First-principles data

cadmium telluride (CdTe), constrained to the HgTe lattice / GGA-PBE / Poisson's ratio (Hill average) 0.318 / longitudinal speed of sound in a polycrystal 3.058 km/s / transverse speed of sound in a polycrystal 1.581 km/s / elastic Debye temperature 158.1 K; vs lab value: unstrained CdTe (F-43m): Poisson's ratio 0.4, longitudinal speed of sound 3.08 km/s; unstrained CdTe (cubic, F-43m): Debye temperature 162 K (300 K); unstrained CdTe (zincblende, F-43m): transverse speed of sound 1.7 km/s (300 K)
ZnTe (F-43m), +0.8% biaxial strain in the (001) plane / r2SCAN meta-GGA / energy relative to the unstrained cell 0.770 meV/atom / mean in-plane stress, positive in tension 0.534 GPa